Computed values

TiTaNbMo2Tc2 [R3m]
functional: r2SCAN
shear modulus: 116 GPa
tensile modulus: 299 GPa

Bi$_{7}$Te$_{5}$ [P-3m1]
functional: r²SCAN+D4
shear modulus: 12 GPa
tensile modulus: 33 GPa

AgAuSc2O4 [P-6m2]
functional: r2SCAN
shear modulus: 41 GPa
tensile modulus: 113 GPa

TmTaC$_{2}$ [Pnma]
functional: r2SCAN
shear modulus: 112 GPa
tensile modulus: 281 GPa

Zr$_{2}$Ni$_{2}$Sn [P4/mbm]
functional: r2SCAN
shear modulus: 67 GPa
tensile modulus: 174 GPa

Zr$_{6}$CuAu$_{2}$ [P-62m]
functional: r2SCAN
shear modulus: 26 GPa
tensile modulus: 73 GPa

ZrZn$_{2}$Al [P4/mmm]
functional: r2SCAN
shear modulus: 77 GPa
tensile modulus: 188 GPa

ordered GeTe$_{0.5}$Se$_{0.5}$ [R-3m]
functional: r²SCAN+rVV10
shear modulus: 49 GPa
tensile modulus: 114 GPa

Sr6ZnFe2WO14 [C2]
functional: r²SCAN+U
shear modulus: 67 GPa
tensile modulus: 172 GPa

Sc$_{2}$OsSi$_{2}$ [Pbam]
functional: r2SCAN
shear modulus: 93 GPa
tensile modulus: 230 GPa

CuScTi$_{2}$S$_{6}$ [I4$_{1}$/amd]
functional: r2SCAN
shear modulus: 36 GPa
tensile modulus: 94 GPa

Li$_{6}$BaCd$_{2}$O$_{6}$ [R-3]
functional: PBEsol
shear modulus: 46 GPa
tensile modulus: 118 GPa

MgMo$_{3}$S$_{4}$ [P1]
functional: r²SCAN+rVV10
shear modulus: 48 GPa
tensile modulus: 121 GPa

olivine-type Ca$_{2}$SnS$_{4}$
functional: r²SCAN+rVV10
shear modulus: 19 GPa
tensile modulus: 49 GPa

K3Cu2Au12 [Cmmm]
functional: r2SCAN
shear modulus: 24 GPa
tensile modulus: 65 GPa

K$_{2}$MgAlGe$_{2}$ [P-4m2]
functional: PBEsol
shear modulus: 17 GPa
tensile modulus: 41 GPa